DFT results

Q: What does PBEsol+D3(BJ) give for Li5PS (P4/mmm, No. 123)?
A: The electron effective mass m* is 0.52 mₑ.